First-principles data

Formula	Case	Method	Remark	Result
reaction Ru(CH2CHCH2)2(cod)* + O* → Ru(CH2CHCH2)(cod)* + CH2CHCH2O* on Ru(0001)	cod: 1,5-cyclooctadiene	harmonic transition-state theory on optB88-vdW//rev-vdW-DF2	the same calculation in rev-vdW-DF2 missed its lab check on barriers; only an estimate, as no saddle converged	base-10 logarithm of the per-site forward rate constant in s⁻¹ at 200 °C and unit coverages -2.0; base-10 logarithm of the per-site forward rate constant in s⁻¹ at 300 °C and unit coverages 0.6; base-10 logarithm of the per-site forward rate constant in s⁻¹ at 400 °C and unit coverages 2.4; base-10 logarithm of the per-site reverse rate constant in s⁻¹ at 300 °C and unit coverages -10.4
reaction Ir(acac)(CO)2* → Ir(acac)(CO)* + CO* on Ir(111)	acac: acetylacetonate	harmonic transition-state theory on r²SCAN+rVV10//rev-vdW-DF2	the same calculation in rev-vdW-DF2 missed its lab check on barriers	lg(k_fwd/s⁻¹) at 200 °C 8.3; lg(k_fwd/s⁻¹) at 300 °C 8.9; lg(k_fwd/s⁻¹) at 400 °C 9.4; base-10 logarithm of the per-site reverse rate constant in s⁻¹ at 300 °C and unit coverages 7.6; log10 of the reactive sticking coefficient at 300 °C 0.0